{"formula": "orthorhombic MgNiPt2O6", "sg": "Cmmm, orthorhombic", "xc": "r2SCAN+U", "effective mass of electrons [mₑ]": 1.90}
{"formula": "orthorhombic dirubidium molybdate (Rb2MoO4)", "sg": "Pnma, orthorhombic", "xc": "r2SCAN", "effective mass of electrons [mₑ]": 10.00}
{"formula": "trigonal LaZrSbO6", "sg": "P312, trigonal", "xc": "r2SCAN", "effective mass of electrons [mₑ]": 0.63}
{"formula": "Sm2OS2", "sg": "P21/c", "xc": "r2SCAN", "effective mass of electrons [mₑ]": 2.20}